With r²SCAN, we obtain for the trigonal Li1 Mg3 Rh2 (112̄0) surface (P3̄m1, no. 164) a work function of 3.98 eV.
Calculations on the orthorhombic Ir2 O6 Sr1 (301) surface (Pnma, no. 62) with r²SCAN yield a work function of 5.10 eV.
Calculations on the hexagonal Ge3 Ni1 Sr2 (202̄1) surface (P6/mmm, no. 191) (spin-restricted) with r²SCAN yield a work function of 3.43 eV.
Calculations on the (10-10) surface of CsMo3S3 (P63/m) with r²SCAN yield a work function of 2.76 eV.